Computed values

When ZnSnF<sub>6</sub> (space group R-3) is calculated with r²SCAN+U, the rigidity modulus is 28 GPa and the E-modulus is 61 GPa.